{"formula": "tetragonal Y₂Ag₃", "sg": "No. 139", "xc": "DFT (r2SCAN)", "electrical resistivity of a square nanowire 8 nm wide at 300 K (r2SCAN, with any SOC correction) [uOhm cm]": 36.1, "r2SCAN Drude scattering time τ of electrons at 300 K, including any SOC correction [fs]": 10.5, "electrical resistivity due to phonon scattering at 77 K in the Ziman approximation, using r2SCAN with any correction for spin-orbit interaction [uOhm cm]": 5.17, "r2SCAN plasma energy including any spin-orbit correction [eV]": 4.31, "r2SCAN phonon-limited temperature coefficient of resistivity α at 300 K with any correction for spin-orbit coupling [% per K]": 0.345, "ρ_max/ρ_min over directions (r2SCAN, SOC-corrected where applicable)": 1.07}
{"formula": "Sb2S3", "sg": "Pnma", "xc": "strained cells' levels (r2SCAN, without spin-orbit coupling)", "deformation potential Ξ of the conduction band [eV]": 2.5}
{"formula": "(110) tetragonal Ru₃Si surface", "sg": "No. 123", "xc": "DFT (r2SCAN)", "work function Φ [eV]": 4.93}
{"formula": "tetragonal ZnMnSnO₄", "sg": "No. 91", "xc": "Boltzmann equation in r2SCAN+U", "κC/(κP + κC) at T = 300 K (r2SCAN+U phonon BTE) [%]": 7.48, "r2SCAN+U BTE mode-averaged phonon linewidth normalized by frequency at 300 K [%]": 2.51}
{"formula": "Heusler Cu₂TiAl", "xc": "revTPSS", "density [g/cm^3]": 6.33, "DOS at the Fermi level [per eV per atom]": 0.42}
{"formula": "monoclinic AgCuGeSe₃", "sg": "No. 9", "xc": "hybrid DFT (HSE06)", "calculated band gap [eV]": 0.57}
{"formula": "tetragonal Zn₂GeS₄", "sg": "No. 82", "case": "temperature: 300", "xc": "Boltzmann equation in r2SCAN", "average κL at 300 K (BTE, r2SCAN) [W/m-K]": 11.05, "κ_lat along the lowest-conductivity axis (T = 300 K, BTE, r²SCAN) [W/m-K]": 10.38, "max/min LTC anisotropy at 300 K (DFT-r2SCAN + BTE)": 1.10, "mean relative phonon linewidth at 300 K (BTE, r2SCAN) [%]": 0.95, "relative coherence contribution to the lattice thermal conductivity at 300 K (BTE, r2SCAN) [%]": 0.65}
{"formula": "AlV2O4", "sg": "Fd-3m", "xc": "r2SCAN, with independent particles", "film extinction coefficient at 193 nm": 0.30, "refractive index n of the film at 193 nm": 2.62}
{"formula": "(100) tetragonal GeSe₂ surface", "sg": "No. 122", "xc": "DFT (r2SCAN)", "E_surf [J m⁻²]": 0.44}
{"formula": "monoclinic La₂MnZrO₆", "sg": "No. 14", "xc": "r2SCAN+U", "magnetic moment per atom [Bohr magnetons per atom]": 0.00}
{"formula": "tetragonal Nd₄ZnS₃", "sg": "No. 139", "xc": "DFT (r2SCAN)", "electrical resistivity of a square nanowire 8 nm wide at 300 K (r2SCAN, with any SOC correction) [uOhm cm]": 47.1, "r2SCAN Drude scattering time τ of electrons at 300 K, including any SOC correction [fs]": 18.8, "electrical resistivity due to phonon scattering at 77 K in the Ziman approximation, using r2SCAN with any correction for spin-orbit interaction [uOhm cm]": 6.42, "r2SCAN plasma energy including any spin-orbit correction [eV]": 2.53, "temperature coefficient of resistivity (TCR) due to electron-phonon scattering at 300 K [% per K]": 0.363, "ρ_max/ρ_min over directions (r2SCAN, SOC-corrected where applicable)": 1.41}
{"formula": "tetragonal AgInSnSe₄", "sg": "No. 82", "xc": "HSE06+D3", "V/N [Å^3/atom]": 26.7}